Simulation summary

compound & space group & functional & average Bader charge of Lu [e] & average Bader charge of Ag [e] & average Bader charge of Sn [e] \\
\hline
LuAgSn & P-62m, No. 189 & r²SCAN & 1.58 & -0.55 & -1.03 \\